Computed values

According to HSE06 hybrid DFT, Ga3N2P (Cmc21) has a formation energy of -0.43 eV/atom.